{"compound": "Sb4 Zr5", "space_group": "P6₃/mcm, No. 193", "system": "bismuth incorporated on the antimony sublattice (Bi_Sb) (8-fold site), 1 in 16", "method": "PBEsol", "near-Fermi-level density of states (DOS, window half-width ≈ 0.4 eV) [states/eV per atom]": 0.602}
{"compound": "Co1 Fe1 Pt1", "space_group": "I4mm, No. 107", "system": "(100) surface, 6.7 Å film", "method": "PBEsol+DMFT", "maximum dynamically screened moment of a d shell in the paramagnetic state [Bohr magnetons]": 2.711, "instantaneous d-shell moment (maximum over sites) [Bohr magnetons]": 2.889}
{"compound": "O6 Ru1 Sr1 Te1", "space_group": "P312, No. 149", "system": "neutral native tellurium interstitial (Teᵢ), 27-atom cell", "method": "v2-sregTM", "cell spin magnetic moment [Bohr magnetons]": 3.998, "maximum local spin moment [Bohr magnetons]": 1.409}
{"compound": "Ag1 N2 Na1 O4", "space_group": "Fdd2, No. 43", "system": "(100) surface, 5.8 Å film", "method": "PBEsol", "remark": "doubtful: the cells may differ in a second way, such as a distortion that only some of them made, so their differences needn't come from the stated change", "surface energy σ [J m⁻²]": 0.12}
{"compound": "Nb1 S2 Te2 W1", "space_group": "Cm, No. 8", "system": "freestanding sheet, 1 layer", "method": "rVV10", "E_f [eV per atom]": -0.50}
{"compound": "ordered Cs₀.₅K₀.₅NaSe₀.₅Te₀.₅", "space_group": "P4mm, No. 99", "method": "mBEEF", "volume [Å^3/atom]": 34.9}
{"compound": "Ir1 Pt2 Zr1", "space_group": "P4/mmm, No. 123", "system": "sodium incorporated on the zirconium sublattice (Na_Zr), 1 in 8", "method": "r2SCAN+SOC", "near-Fermi-level density of states (DOS, window half-width ≈ 0.4 eV) [states/eV per atom]": 0.580}
{"compound": "Hg4 Se3 Te3 Zn2", "space_group": "Pm, No. 6", "system": "sulfur incorporated on the selenium sublattice (S_Se) (site 1 of 3), 1 in 6", "method": "r2SCAN+D4", "computed energy separation between the highest filled and lowest empty states [eV]": 0.000}